First-principles data

1. CdHg5S2Se4 in P1, #1: Stillinger-Weber (force field) (remark: without LO-TO splitting) maximum zone-center phonon frequency (no LO-TO splitting) 344 cm-1